DFT results

Crystal, Symmetry, Theory, Remark, Energy of mixing from KNaNb2O6 and KNaTa2O6 in the P4/mmm structure [meV/atom]
NbTaNaKO₆, Pmmm, DFT-HSE06, doubtful: the cell and its end members may not have kept one structure, 0.282